## Rb2NO2Cl (Pmn21)
the Bethe-Salpeter equation (on r2SCAN's bands) results
lowest-exciton singlet-triplet energy gap ΔE_ST: 1077.4 meV
lowest singlet exciton binding energy from the Bethe–Salpeter equation: 4.660 eV